{"formula": "the gas-phase ligand exchange HfCl4 + SiH2I2 → HfCl3I + SiH2ClI", "xc": "ωB97M-V//ωB97X-D3(BJ)", "Eckart κ(T) for the highest transition state at T = 100 °C": 1, "Eckart κ(T) for the highest transition state at T = 200 °C": 1, "Eckart κ(T) for the highest transition state at T = 300 °C": 1, "Eckart κ(T) for the highest transition state at T = 400 °C": 1}
{"formula": "silylation channel of the gas-phase Si(OCH3)4 + Si2H6 reaction leading to CH3OSi(OCH3)(SiH3)OCH3 + SiH3OCH3", "xc": "ωB97M-V//ωB97X-D3(BJ)", "Eckart κ(T) for the highest transition state at T = 100 °C": 1, "Eckart κ(T) for the highest transition state at T = 200 °C": 1, "Eckart κ(T) for the highest transition state at T = 300 °C": 1, "Eckart κ(T) for the highest transition state at T = 400 °C": 1}
{"formula": "formation of Al(SiH2Cl)(CH3)2 from Al(CH3)2Cl and SiH2 via gas-phase insertion", "xc": "ωB97M-V//ωB97X-D3(BJ)", "Eckart κ(T) for the highest transition state at T = 100 °C": 1, "Eckart κ(T) for the highest transition state at T = 200 °C": 1, "Eckart κ(T) for the highest transition state at T = 300 °C": 1, "Eckart κ(T) for the highest transition state at T = 400 °C": 1}
{"formula": "the gas-phase abstraction Ir(EtCp)(chd) + H → Ir(cyclo[CH2CHCHCHCHCH])(EtCp) + H2", "case": "chd: 1,3-cyclohexadiene", "xc": "ωB97M-V//ωB97X-D3(BJ)", "Eckart κ(T) for the highest transition state at T = 100 °C": 2.7, "Eckart κ(T) for the highest transition state at T = 200 °C": 1.9, "Eckart κ(T) for the highest transition state at T = 300 °C": 1.5, "Eckart κ(T) for the highest transition state at T = 400 °C": 1.4}
{"formula": "the gas-phase reaction NH3 + SiCl(OSiH3)3 → HCl + Si(NH2)(OSiH3)3", "case": "second reactant: a molecular model of a chloride; surface modeled: silica", "xc": "ωB97M-V//ωB97X-D3(BJ)", "Eckart κ(T) for the highest transition state at T = 100 °C": 1, "Eckart κ(T) for the highest transition state at T = 200 °C": 1, "Eckart κ(T) for the highest transition state at T = 300 °C": 1, "Eckart κ(T) for the highest transition state at T = 400 °C": 1}
{"formula": "gas-phase reaction HfI4 + cyclo[OSiH2OSiH2] → Hf(OSiH2OSiH2I)I3", "case": "second reactant: a molecular model of a siloxane ring of two Si; surface modeled: silica", "xc": "ωB97M-V//ωB97X-D3(BJ)", "Eckart κ(T) for the highest transition state at T = 100 °C": 1, "Eckart κ(T) for the highest transition state at T = 200 °C": 1, "Eckart κ(T) for the highest transition state at T = 300 °C": 1, "Eckart κ(T) for the highest transition state at T = 400 °C": 1}
{"formula": "gas-phase abstraction Ru(cymene)(chd) + OH → Ru(cyclo[C(C(CH3)2)CHCHC(CH3)CHCH])(chd) + H2O", "case": "chd: 1,3-cyclohexadiene, cymene: p-cymene", "xc": "ωB97M-V//ωB97X-D3(BJ)", "Eckart κ(T) for the highest transition state at T = 100 °C": 1, "Eckart κ(T) for the highest transition state at T = 200 °C": 1, "Eckart κ(T) for the highest transition state at T = 300 °C": 1, "Eckart κ(T) for the highest transition state at T = 400 °C": 1}
{"formula": "the gas-phase silylation TiBr4 + SiHCl3 → Ti(SiCl3)Br3 + HBr", "xc": "ωB97M-V//ωB97X-D3(BJ)", "Eckart κ(T) for the highest transition state at T = 100 °C": 1.3, "Eckart κ(T) for the highest transition state at T = 200 °C": 1.2, "Eckart κ(T) for the highest transition state at T = 300 °C": 1.1, "Eckart κ(T) for the highest transition state at T = 400 °C": 1.1}
{"formula": "the gas-phase protolysis MoCl4 + CH3OH → Mo(CH3O)Cl3 + HCl", "xc": "ωB97M-V//ωB97X-D3(BJ)", "Eckart κ(T) for the highest transition state at T = 100 °C": 1, "Eckart κ(T) for the highest transition state at T = 200 °C": 1, "Eckart κ(T) for the highest transition state at T = 300 °C": 1, "Eckart κ(T) for the highest transition state at T = 400 °C": 1}
{"formula": "the gas-phase reaction Si(CH3)3(NHSi(CH3)3) + HOSiH2OSiH2OH → Si(CH3)3(OSiH2OSiH2OH) + Si(CH3)3(NH2)", "case": "second reactant: a molecular model of a pair of neighbouring silanols; surface modeled: silica", "xc": "ωB97M-V//ωB97X-D3(BJ)", "Eckart κ(T) for the highest transition state at T = 100 °C": 1, "Eckart κ(T) for the highest transition state at T = 200 °C": 1, "Eckart κ(T) for the highest transition state at T = 300 °C": 1, "Eckart κ(T) for the highest transition state at T = 400 °C": 1}
{"formula": "the gas-phase silylation SiHCl3 + Si2H6 → SiH3SiCl3 + SiH4", "xc": "ωB97M-V//ωB97X-D3(BJ)", "Eckart κ(T) for the highest transition state at T = 100 °C": 1, "Eckart κ(T) for the highest transition state at T = 200 °C": 1, "Eckart κ(T) for the highest transition state at T = 300 °C": 1, "Eckart κ(T) for the highest transition state at T = 400 °C": 1}
{"formula": "the gas-phase reaction NH3 + Si(OCH3)(OSiH3)3 → CH3OH + Si(NH2)(OSiH3)3", "case": "second reactant: a molecular model of a methoxy group; surface modeled: silica", "xc": "ωB97M-V//ωB97X-D3(BJ)", "Eckart κ(T) for the highest transition state at T = 100 °C": 1, "Eckart κ(T) for the highest transition state at T = 200 °C": 1, "Eckart κ(T) for the highest transition state at T = 300 °C": 1, "Eckart κ(T) for the highest transition state at T = 400 °C": 1}